Calculated properties

formula & symmetry & method & remark & energy of mixing ΔE_mix (reference states: Ta2S5 and Nb2S5, both in space group C2/c) [meV atom⁻¹] \\
\hline
TaNbS5 & C2 & LDA & doubtful: it includes the strain energy of another functional's geometry & -1.280 \\